Simulation summary

formula  system  theory  remark  result
the aqueous cleavage of the In-P bond of In(OH)2(H2O)-PH2 (a cluster model of InP) by water  1 further explicit water, in pure water, hydrolysis  ωB97M-V/C-PCM//B3LYP-D4  this method missed its lab check; includes the metal's uptake of water; the metal may hold too few waters  reactant-complex free energy at 25 °C, referenced to the free reactants -5.4 kJ mol⁻¹; Gibbs energy of the first transition state relative to the separated reactants (3 H transfers, 25 °C) 93.5 kJ/mol; relative Gibbs free energy of the intermediate at 25 °C (bond not yet cleaved, nothing new on the metal centre apart from water, separated reactants = 0) 32.5 kJ mol⁻¹; ΔG of the product complex vs. separated reactants (25 °C) 45.6 kJ mol⁻¹
aqueous cleavage of the Si-N bond of Si(NH2)3-NH2 (a cluster model of silicon nitride) by acetic acid  3 additional explicit water molecules, 1 M etchant, associative mechanism  ωB97M-V/C-PCM//B3LYP-D4  this method missed its lab check  reactant-complex free energy at 25 °C, referenced to the free reactants 19.9 kJ mol⁻¹; G_rel of the 1st TS (forming Si–O bond, 25 °C, zero at separated reactants) 34.5 kJ mol⁻¹; ΔG(INT) vs. separated reactants (adduct, 25 °C) -1.1 kJ mol⁻¹; Gibbs free energy of TS2 (Si–N bond cleavage) relative to the separated reactants at 25 °C 16.0 kJ mol⁻¹; ΔG of the product complex vs. separated reactants (25 °C) -56.6 kJ mol⁻¹
Ge–N bond cleavage in Ge(OH)₃-NH₂ (a cluster model of an oxidized germanium nitride surface) by HCl in aqueous solution  explicit solvation by 3 extra waters, 1 molar etchant in preassociated form, associative channel  r²SCAN-D4/SMD//B3LYP-D4  this method missed its lab check  reactant-complex free energy at 25 °C, referenced to the free reactants -32.0 kJ mol⁻¹; G_rel of the 1st TS (forming Ge–Cl bond, 25 °C, zero at separated reactants) -22.9 kJ mol⁻¹; ΔG(INT) vs. separated reactants (adduct, 25 °C) -39.3 kJ mol⁻¹; Gibbs free energy of TS2 (Ge–N bond cleavage) relative to the separated reactants at 25 °C -5.8 kJ mol⁻¹; ΔG of the product complex vs. separated reactants (25 °C) -51.7 kJ mol⁻¹
the aqueous cleavage of the Al-O bond of Al(OH)2(H2O)-OSi(OH)3 (a cluster model of a silicate of Al) by two HF  3 further explicit waters, etchant at 1 mol/L, its parts already together, a path on which the metal first binds the new group  LC-ωPBE-D3(BJ)/SMD//B3LYP-D4  this method missed its lab check; includes the metal's uptake of water; the metal may hold too few waters; forms with a further bridge, which can be much lower, were left out  reactant-complex free energy at 25 °C, referenced to the free reactants -25.3 kJ mol⁻¹; Gibbs free energy of the first transition state (Al-F bond formation and H transfer) relative to the separated reactants at 25 °C 2.1 kJ mol⁻¹; ΔG of the first intermediate (bond unbroken, new non-aqua ligand on the metal) vs. separated reactants at 25 °C -61.5 kJ mol⁻¹; Gibbs energy at 25 °C of the second transition state, where the aluminum–fluorine bond forms, referenced to infinitely separated reactants -26.8 kJ mol⁻¹; ΔG of the second intermediate vs. separated reactants (bond intact, new ligand other than H2O on the metal, 25 °C) -87.0 kJ mol⁻¹; Gibbs free energy of TS3 (2 H transfers) relative to the separated reactants at 25 °C -50.4 kJ mol⁻¹
aqueous-phase scission of the germanium–tellurium bond in GeH₂(OH)-TeGeH₃ (a molecular model for GeTe) by H₃PO₄  3 extra explicit H2O, [etchant] = 1 M, direct route, no adduct  PBE0-D3(BJ)/SMD//B3LYP-D4  this method missed its lab check  reactant-complex free energy at 25 °C, referenced to the free reactants 6.9 kJ mol⁻¹; ΔG of the product complex vs. separated reactants (25 °C) 52.9 kJ mol⁻¹
oxidation of the Si–H bond in SiH₂F-H by HO₂⁻ in water  extra explicit H2O: 3, etchant: 1 mol/L, reaction type: multistep oxidation  LC-ωPBE-D3(BJ)/SMD//B3LYP-D4  this method missed its lab check  reactant-complex free energy at 25 °C, referenced to the free reactants 31.0 kJ mol⁻¹; ΔG(INT) vs. separated reactants (adduct, 25 °C) -34.2 kJ mol⁻¹; Gibbs free energy of TS2 (H–O formation, Si–H and O–O cleavage, H transfer) relative to the separated reactants at 25 °C 58.8 kJ mol⁻¹; ΔG of the product complex vs. separated reactants (25 °C) -459.5 kJ mol⁻¹
the aqueous cleavage of the Ge-H bond of GeH2(SiH3)-H (a cluster model of SiGe) by HF  3 further explicit waters, etchant at 1 mol/L, direct path with no adduct  LC-ωPBE-D3(BJ)/SMD//B3LYP-D4  this method missed its lab check  reactant-complex free energy at 25 °C, referenced to the free reactants 28.6 kJ mol⁻¹; activation free energy ΔG‡ for Ge–H scission with Ge–F bond formation and 4 H transfers at 25 °C (referenced to infinitely separated reactants) 149.0 kJ mol⁻¹; ΔG of the product complex vs. separated reactants (25 °C) 20.7 kJ mol⁻¹
breaking of the Ge-Si bond in a cluster model of SiGe, Ge(SiH₃)₂F-SiH₃, on reaction with HF₂⁻ in the aqueous phase  3 extra explicit H2O, [etchant] = 1 M, direct route, no adduct  r²SCAN-D4/SMD//B3LYP-D4  this method missed its lab check  reactant-complex free energy at 25 °C, referenced to the free reactants 17.2 kJ mol⁻¹; Gibbs energy of the transition state relative to the separated reactants (Ge-F forms, Si-F forms, Ge-Si breaks and H transfer, 25 °C) 139.1 kJ/mol; ΔG of the product complex vs. separated reactants (25 °C) -6.4 kJ mol⁻¹